Relaxed structures from a DFT study of Ga on Hf's site near the interface of amorphous HfO2 on amorphous InGa3Zn2O8

They can include metastable forms and reference structures, such as a clean host or a free molecule. Learned potentials proposed many of the starting structures, and made any amorphous part.

A periodic cell (Ga61Hf79In20O320Zn40, net moment 1 μB), relaxed in HSE06:
520
Lattice="11 11 0 -11 11 0 0 0 25.96" pbc="T T T"
O -4.742 8.419 0.006
Ga 0.949 15.812 0.145
Ga 0.868 4.868 0.155
O 0.648 1.338 0.39
O 0.642 12.304 0.431
Ga -9.23 9.301 0.517
Ga 1.787 9.418 0.564
O -6.717 10.985 0.648
O 4.337 10.992 0.668
O 4.504 16.752 0.737
O 0.523 18.957 0.696
O 4.488 5.754 0.751
O -0.71 5.878 0.918
O 0.422 8.183 0.881
O -7.572 8.453 0.891
O 3.397 8.473 0.909
O -0.792 16.789 0.852
Zn -6.235 12.88 0.993
Zn 4.775 12.899 1.003
In -1.233 2.45 1.112
In -1.243 13.403 1.119
O 7.726 9.941 1.234
O -3.271 9.945 1.3
O 1.814 5.527 1.649
O -3.822 5.857 1.706
Zn 7.085 7.943 1.72
Zn -3.704 11.825 1.699
Zn 7.305 11.828 1.662
O 1.813 16.472 1.656
O -3.846 16.831 1.717
Zn -3.939 7.975 1.774
In -1.207 9.774 1.843
In 9.773 9.798 1.795
O -10.006 10.313 1.904
O 1.071 10.383 2
Ga -6.53 9.76 2.074
Ga 4.516 9.773 2.091
Ga -9.601 12.26 2.132
O -4.785 13.595 2.143
O 6.227 13.633 2.135
Zn -5.313 15.557 2.117
Zn 5.69 15.589 2.063
Ga 1.415 12.285 2.179
O -7.856 13.011 2.181
O 3.166 13.015 2.208
Ga 0.468 17.745 2.179
Ga 0.498 6.787 2.253
O -1.972 18.771 2.331
O 0.59 3.01 2.398
O -2.008 7.763 2.377
O 0.59 14.001 2.418
In 3.438 17.759 2.437
In 3.453 6.757 2.47
O -1.655 11.829 2.483
O 9.329 11.851 2.465
O -2.11 14.693 2.543
Ga -2.12 16.58 2.505
O -2.078 3.747 2.559
Ga -2.119 5.64 2.553
Zn 2.59 3.83 2.693
Zn 2.621 14.828 2.72
O 5.212 8.069 2.847
O -5.807 8.07 2.857
O -5.246 11.028 2.976
O 5.805 11.048 2.969
O 1.718 7.844 3.143
O 1.67 18.826 3.081
O 4.2 4.889 3.374
O -7.703 10.154 3.44
O 4.214 15.916 3.372
O -0.41 5.795 3.534
O 3.376 10.156 3.494
O -0.418 16.765 3.482
Zn -3.451 13.843 3.627
Zn 7.548 13.889 3.601
Ga -9.533 9.618 3.704
Ga 1.543 9.647 3.747
Zn -6.974 11.986 3.701
Zn 4.073 12.001 3.723
Ga 0.132 4.063 3.876
Ga 0.155 15.061 3.891
O -0.727 9.629 3.992
O -0.716 20.627 3.96
O -9.847 11.726 4.052
O 1.176 11.744 4.119
O -2.811 6.046 4.324
O -2.802 17.024 4.287
In -1.978 7.963 4.517
Ga -4.275 10.639 4.465
Ga 6.755 10.642 4.466
In -0.917 11.771 4.516
In 10.073 11.776 4.49
In -1.956 18.937 4.471
O 1.868 4.27 4.56
O 1.883 15.277 4.577
Ga -5.587 7.864 4.706
Ga 5.444 7.877 4.701
O -3.936 8.874 4.689
O 7.093 8.875 4.669
O 3.465 6.885 4.884
O -2.991 11.95 4.94
O 3.445 17.907 4.871
O -0.759 2.947 5.033
O 8.024 11.95 4.951
O -0.761 13.954 5.04
O -4.414 14.563 5.082
O 6.609 14.562 5.094
Ga 3.43 5.04 5.161
Ga 3.45 16.064 5.162
O -7.333 12.935 5.279
O 3.69 12.962 5.286
Ga -3.786 16.185 5.543
Ga -3.794 5.19 5.564
O 1.609 9.279 5.592
O 1.586 20.276 5.562
O -5.126 6.427 5.716
O 5.903 6.439 5.706
O -5.147 11.227 5.973
O 5.862 11.224 5.966
In -9.117 12.22 6.008
In 1.908 12.264 6.036
Ga 2.761 8.008 6.135
Ga 2.743 19.023 6.133
Zn -5.949 13.896 6.163
Zn 5.068 13.915 6.172
O -6.445 8.684 6.336
O 4.569 8.684 6.332
O -1.284 18.884 6.435
O -0.204 0.311 6.548
O -1.28 7.897 6.466
O -0.21 11.316 6.571
Zn 0.012 9.314 6.694
Zn -0.005 20.305 6.678
Ga -0.555 3.388 6.798
O 4.061 4.523 6.831
Ga -3.573 12.091 6.762
Ga 7.434 12.094 6.763
Ga -0.564 14.394 6.807
O 4.063 15.535 6.836
Ga -6.274 10.367 7.111
Ga 4.732 10.37 7.106
O 1.044 2.618 7.31
O -0.464 5.13 7.3
O -3.062 5.186 7.281
O 1.037 13.634 7.334
O -0.467 16.139 7.292
O -3.064 16.18 7.266
Zn -5.352 7.228 7.416
Zn 5.658 7.222 7.409
O -7.994 10.979 7.377
O 3.022 11.004 7.388
O -1.916 2.32 7.573
Ga -1.878 6.604 7.626
O -4.693 13.316 7.57
O -1.926 13.324 7.574
O 6.314 13.317 7.573
Ga -1.888 17.606 7.614
O 2.044 7.412 7.714
O 2.038 18.422 7.715
O -2.715 10.758 7.79
O 8.296 10.755 7.781
O -3.609 7.642 8.233
O 7.398 7.644 8.227
Ga -1.109 11.646 8.198
Ga 9.903 11.638 8.19
Zn 0.921 5.885 8.287
Zn 0.915 16.889 8.286
O -5.239 10.384 8.609
O 5.769 10.396 8.604
In -3.311 3.603 8.678
O 0.412 9.798 8.669
In -3.322 14.605 8.678
O 0.396 20.795 8.658
Ga 4.205 4.671 8.769
Ga 7.436 9.412 8.848
Ga 4.208 15.673 8.774
O -6.463 6.653 8.895
O 4.543 6.658 8.886
Ga -3.56 9.409 8.857
Ga -8.812 10.328 8.899
Ga 2.196 10.346 8.905
Zn 1.773 2.649 9.014
Zn 1.769 13.669 9.039
O -0.8 6.89 9.215
Zn -5.537 12.542 9.187
Zn 5.458 12.55 9.189
O -7.235 13.88 9.156
O 3.764 13.886 9.163
O -0.812 17.889 9.211
Ga 2.847 7.39 9.451
Ga 2.839 18.383 9.457
O 2.373 5.466 9.607
O -7.558 9.17 9.589
O 3.45 9.177 9.576
O -4.993 15.638 9.559
O 6.016 15.639 9.562
O 2.355 16.466 9.613
Ga -0.274 8.688 10.019
O -9.058 11.772 9.962
O 1.947 11.782 9.979
O -1.11 11.986 10.027
O 9.897 11.988 10.02
Ga -0.288 19.683 10.011
O -2.05 9.313 10.127
O 8.938 9.321 10.118
O -3.833 13.062 10.101
O 7.171 13.064 10.094
In -4.677 6.644 10.194
In 6.314 6.641 10.195
O -2.127 4.162 10.443
O -2.148 15.164 10.443
O -4.571 8.838 10.484
O 6.414 8.835 10.477
O 1.337 7.832 10.613
O 1.321 18.825 10.611
Ga -1.442 5.87 10.687
Ga -6.139 9.887 10.666
Ga 4.855 9.893 10.666
Ga -1.455 16.866 10.683
O 1.136 3.148 10.758
O -6.188 11.706 10.768
O 4.811 11.712 10.774
O 1.113 14.152 10.777
Ga -2.694 11.954 11.023
Ga 8.309 11.952 11.011
Zn -10.526 11.444 11.125
Zn 0.468 11.459 11.131
O -2.854 6.857 11.174
In -7.701 13.002 11.203
In 3.299 13.003 11.225
O -2.862 17.863 11.167
Ga 1.851 4.803 11.411
Ga 1.828 15.807 11.429
Zn -3.758 14.491 11.567
Zn 7.25 14.494 11.558
O 3.542 4.019 11.714
O -0.015 5.328 11.694
Ga -3.044 8.817 11.682
Ga 7.943 8.822 11.668
O 3.524 15.023 11.71
O -0.053 16.319 11.722
O -5.913 6.673 11.87
O 5.087 6.663 11.877
O 0.096 9.612 11.869
O 0.075 20.596 11.858
In -0.708 3.161 12.044
In -0.724 14.166 12.083
O -3.292 10.697 12.216
O 7.692 10.702 12.201
O -6.469 9.375 12.381
O 4.498 9.375 12.375
Ga 1.138 8.047 12.503
O -2.633 13.119 12.51
O 8.37 13.117 12.498
Ga 4.724 16.06 12.534
Ga 1.119 19.031 12.503
Ga 4.732 5.054 12.558
O -0.011 1.302 12.802
O 2.119 6.331 12.836
O -0.013 12.298 12.82
O 2.094 17.319 12.835
O -8.191 11.952 12.916
O 2.816 11.977 12.958
O -4.756 15.128 13
O 6.235 15.133 12.973
Zn -5.302 8.06 13.188
Zn 5.684 8.07 13.173
O 1.279 3.719 13.339
O -0.401 7.408 13.411
O -3.396 8.251 13.368
O 7.587 8.258 13.351
O 1.263 14.72 13.352
O -0.415 18.398 13.434
Zn -0.594 10.443 13.484
Zn 10.39 10.439 13.464
Zn -7.544 10.229 13.61
Zn 3.461 10.241 13.631
O -1.286 4.22 13.819
Hf 0.268 5.527 13.879
O -1.297 15.2 13.885
Hf 0.247 16.517 13.914
Hf 1.562 1.93 14.109
O 2.101 8.634 14.072
Hf -3.576 11.811 14.107
Hf 7.417 11.824 14.085
Hf 1.539 12.939 14.14
O 2.103 19.621 14.054
O 4.332 5.252 14.408
O 4.31 16.249 14.382
Zn -2.074 7.466 14.532
Zn -2.089 18.468 14.506
Hf 3.188 6.932 14.713
O -2.046 10.709 14.741
O 8.937 10.711 14.723
O -5.268 13.035 14.746
O 5.718 13.048 14.714
Hf 3.18 17.931 14.716
O -6.073 7.939 14.968
O 4.921 7.961 14.958
O -10.434 10.852 15.04
Hf 5.772 15.041 15.043
O 0.573 10.886 15.093
Hf -5.212 15.025 15.071
O 6.125 10.64 15.249
O -4.855 10.623 15.271
O 8.462 13.158 15.336
O 1.675 5.686 15.376
O -2.553 13.141 15.372
O 1.671 16.681 15.391
O -7.682 10.575 15.507
O 3.322 10.581 15.537
O -7.982 13.411 15.513
O -3.643 5.082 15.601
O -0.898 5.959 15.628
O 2.975 13.423 15.55
O 0.379 2.25 15.744
O -3.624 16.04 15.665
O -0.896 16.928 15.676
Hf -1.838 4.1 15.823
O 0.316 13.318 15.754
Hf -1.8 15.06 15.91
Hf -9.417 9.483 16.14
Hf -1.059 11.889 16.129
Hf 9.949 11.885 16.096
Hf -6.388 11.97 16.136
Hf 4.604 12.008 16.121
O -3.044 18.923 16.116
O -3.024 7.908 16.163
Hf 1.593 9.478 16.155
Hf -4.826 8.863 16.425
Hf 6.165 8.886 16.406
O 2.713 7.689 16.599
O 2.707 18.695 16.595
O 0.011 8.139 16.715
O 0.012 19.134 16.675
O 5.431 14.956 17.022
O -0.024 4.135 17.08
Hf 0.697 6.221 17.088
O -5.579 14.991 17.064
Hf 0.713 17.239 17.114
Hf 1.839 2.995 17.155
Hf 1.809 14.012 17.203
O -0.027 15.15 17.189
O 5.486 7.202 17.539
O -0.9 10.424 17.524
O 10.164 10.409 17.464
O -5.506 7.208 17.562
O -5.018 12.231 17.619
O 5.957 12.217 17.605
O -2.543 4.285 17.728
Hf -1.85 19.546 17.672
Hf -4.134 5.641 17.8
Hf -1.854 8.517 17.753
O 7.516 9.758 17.835
O -2.549 15.327 17.832
Hf -4.159 16.641 17.819
O -1.462 1.843 17.88
O -3.511 9.695 17.907
O 4.957 9.72 17.904
O -6.055 9.752 17.88
O -8.803 10.095 17.878
O 2.177 10.07 17.908
O -7.476 12.883 17.895
O -1.447 12.919 17.894
O 3.513 12.903 17.919
O 2.196 4.836 18.012
O 2.187 15.863 18.039
Hf -7.319 8.115 18.437
Hf 3.703 8.088 18.431
O 1.07 1.762 18.538
O 1.072 12.713 18.553
O -2.787 17.928 18.628
O -2.741 6.854 18.68
Hf -5.694 13.847 18.809
Hf 5.305 13.844 18.794
Hf -0.929 3.651 18.912
O -0.223 5.766 18.924
O -0.275 16.835 18.947
O 1.681 7.513 18.994
Hf -0.96 14.772 19.027
O 1.648 18.54 18.973
Hf 6.441 10.936 19.204
Hf -4.559 10.956 19.208
Hf 10.112 11.415 19.235
Hf -0.893 11.504 19.244
Hf -8.295 11.486 19.314
Hf 2.711 11.485 19.319
O 6.08 15.785 19.408
O -0.848 8.414 19.546
O -4.858 15.762 19.482
O -0.905 19.507 19.511
O 3.864 6.443 19.663
O 3.83 17.494 19.688
O -4.041 13.146 19.805
O 6.942 13.104 19.797
Hf 1.797 5.62 19.918
O 4.672 11.914 19.987
O -6.33 11.954 19.992
Hf 1.759 16.666 19.956
O -7.686 9.443 20.079
O 3.301 9.427 20.086
O -2.603 10.83 20.1
O 8.395 10.799 20.109
Ga -1.596 17.65 20.137
O -10.186 10.784 20.153
O 0.781 10.798 20.197
O 0.757 3.89 20.319
O -2.118 4.524 20.286
O 0.799 14.882 20.304
O -1.092 2.068 20.444
Hf -1.528 6.508 20.446
O -6.791 14.448 20.431
O 4.245 14.426 20.443
Hf 0.968 8.777 20.502
O -1.118 13.15 20.486
Hf 0.919 19.752 20.535
O -2.007 15.724 20.553
O 6.2 9.642 20.828
O -4.84 9.757 20.902
O -8.603 12.598 21.126
O 2.417 12.573 21.135
Hf 4.752 5.319 21.173
Hf 4.751 16.331 21.156
O 0.423 6.794 21.277
O -2.939 7.688 21.316
Hf 7.612 14.267 21.29
Hf -3.385 14.355 21.276
O 0.42 17.787 21.287
O -2.697 18.5 21.437
Hf 0.592 2.273 21.523
Hf 0.625 13.279 21.522
O 2.681 5.603 21.74
Hf 8.212 9.518 21.716
O 2.686 16.567 21.742
Hf 4.418 9.064 21.841
Hf -2.903 9.636 21.778
Hf -6.611 9.045 21.857
O -0.737 9.437 21.928
O -0.636 20.484 21.899
O -4.354 4.918 21.971
O -5.696 7.183 22.012
O 5.277 7.176 22.004
Hf -6.756 13.001 21.987
Hf 4.265 12.999 21.994
O -4.326 15.967 22.046
O 2.302 8.449 22.115
O 2.318 19.436 22.122
O -1.862 5.735 22.501
O -6.737 10.967 22.526
O 4.349 10.951 22.526
O -4.746 13.194 22.507
O 6.263 13.151 22.522
O -2.272 2.798 22.919
Hf -3.765 6.694 22.947
O -2.305 13.863 22.933
O -6.753 14.964 22.892
O 4.266 14.954 22.895
Hf -3.88 17.763 22.994
Hf 1.649 17.758 23.041
O 0.505 3.461 23.12
Hf 1.648 6.792 23.052
O 0.574 14.404 23.146
O 0.445 0.934 23.234
O 0.44 11.91 23.228
O 7.05 8.786 23.324
O -3.844 8.743 23.449
O 8.725 10.626 23.438
O -2.343 10.77 23.452
O -1.934 17.062 23.598
Hf -0.367 10.148 23.712
Hf -0.271 21.12 23.741
Hf -1.301 4.353 23.827
O 0.337 19.161 23.921
O 0.406 8.247 24.005
O -6.738 8.921 24.01
O 4.23 8.898 24.008
O -7.823 12.708 24.033
O 3.241 12.669 23.999
Hf -1.223 15.211 23.953
O 3.091 6.337 24.404
Hf -3.902 13.214 24.42
Hf 7.125 13.239 24.424
O 3.138 17.333 24.389
O 0.31 5.806 24.479
O -5.191 5.97 24.475
O 5.76 5.952 24.493
O 0.433 16.724 24.52
Hf 4.016 10.838 24.564
Hf -7.075 10.851 24.555
Hf 1.278 2.174 24.67
O -2.553 6.726 24.747
O -4.92 11.338 24.693
O 6.156 11.303 24.709
Hf 1.358 13.049 24.698
Hf 4.129 4.473 24.767
Hf 4.161 15.48 24.762
O -9.098 10.273 24.936
O -2.956 4.001 24.985
O 1.979 10.408 25.005
Hf -3.502 9.947 25.124
Hf 7.535 9.883 25.07
O -2.89 14.907 25.14
O -2.919 18.112 25.103
Hf -6.374 7.45 25.349
Hf -0.846 18.267 25.278
Hf -0.797 7.375 25.375
Hf 4.556 7.448 25.393
O -5.559 14.031 25.411
O 5.446 14.01 25.41
O -0.319 3.506 25.525
O 2.327 3.823 25.468
O -1.416 9.426 25.452
O -0.256 14.417 25.546
O 2.386 14.735 25.48
O -1.335 20.405 25.485
Zn -3.747 5.536 25.799
Zn -3.82 16.416 25.813
O -2.775 12.284 25.88
O 8.26 12.373 25.891
O 6.189 8.447 25.952
